Simulation summary

Crystal, Symmetry, Case, Theory, Remark, Result
GaAlSb2, C222, "substitutional Te impurity at the Sb site, 10% Te doping", HSE06, -, DOS near EF (about ±0.4 eV) 0.329 states/eV per atom
HfV3In2C2 (11-20) surface, P3m1, 7.6 Å thick layer, PBEsol, -, DOS near EF (about ±0.2 eV) 0.676 states/eV per atom
SrTl2S2, R-3m, -, rVV10, -, GH 16.84 GPa; Hill Young's modulus EH 42.61 GPa; Hill-averaged Poisson ratio 0.265
BaV2O6 (010) surface, P2_1/c, 5.3 Å thick layer, PBEsol, -, surface energy σ 0.6 J m⁻²
wolframite-type FeMoO4, P2/c, -, SCAN+rVV10, -, calculated bandgap 0.0 eV
Na3MoCl6, P-31c, "substitutional vanadium impurity at the Mo site, 1/4 substitution", r2SCAN+rVV10, "doubtful: the run may have ended in a false, metastable or unconverged electronic or spin state", ΔE_sub -1.5 eV
NbSn4S8Se2, P-3m1, "substitutional Bi impurity at the Sn site (next to 3 S and 3 Se), 1/16 substitution", HSE06+D3(BJ), doubtful: it includes the strain energy of another functional's geometry, ΔE_sub 1.7 eV
CoPt, -, "(001)-cut slab, about 7 Å thick, with rhodium in place of the outermost platinum", LDA, doubtful, DOS near EF (about ±0.2 eV) 1.847 states/eV per atom
Hf2ZrTi3N6, Cm, -, HSE06, -, DOS near EF (about ±0.4 eV) 0.295 states/eV per atom
In6GaP5As2, Cm, "substitutional Sb impurity at the As site (site 1 of 2), 1/6 substitution", PBEsol, -, ΔE_sub 0.6 eV
TiZr2TaSe8, C2/m, "Te substituting for Se (site 1 of 4), 1 in 16", MS1, doubtful: it includes the strain energy of another functional's geometry, ΔE_sub 0.5 eV
MgCu6Si2, P4/mmm, "neutral Mg interstitial, 36-atom host supercell, chemical potentials taken from the elemental phases", rev-vdW-DF2, doubtful: it includes the strain energy of another functional's geometry, ΔEf 0.9 eV
YZnPS, -, ultrathin sheet, HSE06, -, calculated largest energy gap near the Fermi level 1.901 eV; calculated E_gap (HOMO-LUMO) 1.901 eV
NbW2Ge2Si4 (110) surface, I4mm, 9.2 Å thick layer, r2SCAN, -, avg. NN distance rNN 2.567 Å; film thickness (nucleus to nucleus) 7.320 Å; separation of the closest pair of atoms 2.448 Å
Y2PdGa, Fm-3m, "Hf substituting for Y, 1 in 16", SG4, doubtful: it includes the strain energy of another functional's geometry, ΔE_sub 0.4 eV
Ca2AuGa, Amm2, -, r2SCAN, -, formation energy -0.7 eV/atom
Ru3GaAl2, Cmmm, -, SevenNet-0 (machine-learned potential), -, formation energy -0.6 eV/atom
Pd2NiTe4 (001) surface, C2/m, 11.6 Å thick layer, PET-OMat-S (machine-learned potential), -, surface energy σ 0.7 J m⁻²
ferrite (Fe), -, "W substitutional, 1/32 substitution", LDA, doubtful: it includes the strain energy of another functional's geometry, ΔE_sub -0.7 eV
HoTlSe2, R-3m, -, HSE06, -, largest single-site spin moment (m_max) 4.006 μB
In2Ga4P5As, P3m1, "Cd substituting for Ga (site 2 of 4), 1 in 16", r2SCAN+rVV10, doubtful, total magnetic moment per cell 0.332 μB; largest single-site spin moment (m_max) 0.035 μB
La2PdAl6 (10-10) surface, P-3m1, 10.5 Å thick layer, HISS, -, calculated bandgap 0.0 eV
NaLiH2S2, C2, "substitutional I impurity at the S site, 1/8 substitution", PBEsol, doubtful, ΔE_sub 1.8 eV
NbVO5, Pnma, "substitutional Ir impurity at the Nb site, 1/4 substitution", PBEsol0, -, total magnetic moment per cell 2 μB; largest single-site spin moment (m_max) 0.918 μB